Calculated properties

GGA-PBE run on Sn2Si2GeC3 (R3m) (remark: doubtful: the cell and its end members may not have kept one structure) finished: ΔE_mix vs. R3m SnSiGe2 and R3m SnSiC2 = 56.40 meV per atom